Calculated properties

Q: What does rev-vdW-DF2 give for the band of the O-H stretch of hydrogen-bonded OH bonded to Hf and two La (one mode per cell) at the reacting site after the step O-HfCl3* + H2O → O-HfCl2(OH)* + HCl (earlier: HfCl4 binds at O-H and loses Cl as HCl) on hydroxyl-covered (0001) facet of hexagonal-phase La2O3 (10.0 OH/nm²) (1.2 nm² cell) (remark: such values missed their lab check in r2SCAN+rVV10; one of several forms of this termination; the product may have lower forms)?
A: The harmonic frequency ω is 3378 cm^-1.

Task: estimate the r2SCAN+rVV10 result for the band of the rock of SiH3 bonded to O (2 modes per cell) at the reacting site after the step O-H* + SiH3(NiPr2) → O-SiH3* + HNiPr2 on α-cristobalite SiO2(101) with 4.9 single silanols per nm² (1.6 nm² cell) (remark: such values missed their lab check in r2SCAN+rVV10; the product may have lower forms; less sure, as it couples to atoms that were held).
Answer: harmonic vibrational frequency (intensity-weighted average) 745 cm^-1 and harmonic frequency with H replaced by D 560 cm^-1

Task: estimate the DFT-PBEsol result for the band of the rock of CH3 bonded to Al (the higher in wavenumber of 2 such; 2 modes per cell) at the reacting site after the step O-H* + AlMe3 → O-AlMe2* + CH4 on amorphous InGaZnO4 with a surface OH density of 6.9 nm⁻² (1.2 nm² cell) (remark: such values missed their lab check in r2SCAN+rVV10; one small patch, and a learned potential made the glass; the product may have lower forms).
Answer: harmonic vibrational frequency (intensity-weighted average) 680 cm^-1

Task: estimate the DFT (r2SCAN) result for the B_Ga-B_Ga complex in wurtzite GaN (charge +1, C1 symmetry, local vibrational mode: the 13th highest of 13 found about its light atoms, mostly of atoms other than the defect's B and B, in a phonon gap) (remark: its lab check passed, but had no case like this; further local modes may be missing).
Answer: harmonic frequency ω 365 cm^-1, harmonic vibrational wavenumber after ¹¹B → ¹⁰B substitution at both B sites of the defect 367 cm^-1 and harmonic frequency ω with nitrogen-15 substituted for one nitrogen-14 atom at a distance of 1.60 Å from the defect's boron 359 cm^-1

Q: What does r2SCAN+rVV10 give for the band of the Si-N stretch of NH bonded to Ru and Si (one mode per cell) at the reacting site after the step N-H* + RuCp2 → N-Ru(C5H5)* + CpH on β-Si3N4(0001) with NH2 and NH coverages of 6.0 and 6.0 nm⁻² (1.5 nm² cell) (remark: such values missed their lab check in r2SCAN+rVV10; the product may have lower forms)?
A: The harmonic frequency ω is 888 cm^-1.

Q: What does rev-vdW-DF2 give for the band of the antisymmetric Ru-O stretch of O bonded to two Ru (one mode per cell) at the reacting site after the step RuO4 → RuO3* + O* on clean Ru(0001) (1.0 nm² cell) (remark: such values missed their lab check in r2SCAN+rVV10; the product may have lower forms)?
A: The harmonic frequency ω is 469 cm^-1.

Task: estimate the PBEsol at r2SCAN's lattice result for the Be_Ga-Ca_Ga complex in monoclinic Ga2O3 (charge 0, at a 6-fold site of Ga and a 4-fold site of Ga, C1 symmetry, local vibrational mode: the 2nd highest of 2, shared by the defect's O and Be) (remark: its lab check passed, but had no case like this).
Answer: harmonic frequency ω 881 cm^-1

Task: estimate the RPBE at r2SCAN's lattice result for C on O's site next to N on O's site in HfO2 (space group Pca21) (charge +3, at a 3-fold site of O, C1 symmetry, local vibrational mode: the highest of 2, shared by the defect's C and N) (remark: its lab check passed, but had no case like this; the structure may be metastable in r2SCAN).
Answer: harmonic frequency ω 1528 cm^-1

Q: What does r2SCAN+rVV10 give for the band of the rock of CH3 bonded to N (the 2nd highest in wavenumber of 4 such; one mode per cell) at the reacting site after the step SiMe3(NMe2) → SiMe3* + NMe2* on Mo(110) bearing 0.5 ML O at threefold hollow sites in a (2×1) arrangement (1.1 nm² cell) (remark: such values missed their lab check in r2SCAN+rVV10; the product may have lower forms)?
A: The harmonic frequency ω is 1143 cm^-1.

Task: estimate the DFT (r2SCAN) result for the N_S-O_S complex in molybdenite (MoS2) (space group P6_3/mmc, No. 194) (2H polytype, at the measured lattice, charge -1, C3v symmetry, local vibrational mode: the 3rd highest of 3, shared by the defect's N and O).
Answer: harmonic frequency ω 532 cm^-1, harmonic vibrational frequency with the defect's ¹⁴N replaced by ¹⁵N 527 cm^-1 and harmonic LVM frequency with the defect's ¹⁶O replaced by ¹⁸O 519 cm^-1

Task: estimate the DFT (r2SCAN) result for the N_P-O_P complex in zinc-blende InP (space group F-43m, No. 216) (charge +1, Cs symmetry, local vibrational mode: the 4th highest of 6) (remark: the structure may be metastable in r2SCAN).
Answer: harmonic frequency ω 392 cm^-1 and harmonic LVM frequency with the defect's ¹⁶O replaced by ¹⁸O 372 cm^-1

Task: estimate the r2SCAN+rVV10 result for the band of the bend of OH bonded to two Al (the highest in wavenumber of 4 such; one mode per cell) at the reacting site after the step O-SiMe3* + AlMe3 → O-AlMe2* + SiMe4 (earlier: SiMe3(NMe2) binds at O-H and loses NMe2 as HNMe2) on hydroxylated α-Al2O3(0001) (15.3 bridging OH/nm²) (1.4 nm² cell) (remark: such values missed their lab check in r2SCAN+rVV10; the product may have lower forms).
Answer: harmonic frequency ω 1026 cm^-1 and harmonic frequency with H replaced by D 761 cm^-1